First-principles data

| formula | symmetry | case | functional | remark | result |
|---|---|---|---|---|---|
| zincite (zinc(II) oxide) | - | silver replacing zinc adjacent to sodium replacing zinc, charge 0, spin 1, about Cs symmetry | DFT-HSE06 | - | combined contribution of all silver atoms to the net spin magnetisation 0.60 electrons; combined contribution of all sodium atoms to the net spin magnetisation 0.00 electrons; combined contribution of all oxygen atoms to the net spin magnetisation 1.36 electrons; combined contribution of all zinc atoms to the net spin magnetisation 0.04 electrons |
| tetragonal strontium titanium oxide | I4/mcm | silver replacing titanium, charge 0, spin 1/2, about C1 symmetry | DD-PBE0 on HSE06 geometries | this charge is never the stable one; some of the distortion may be the host's own | combined contribution of all silver atoms to the net spin magnetisation 0.36 electrons; combined contribution of all oxygen atoms to the net spin magnetisation 0.58 electrons; combined contribution of all strontium atoms to the net spin magnetisation -0.01 electrons; combined contribution of all titanium atoms to the net spin magnetisation 0.06 electrons |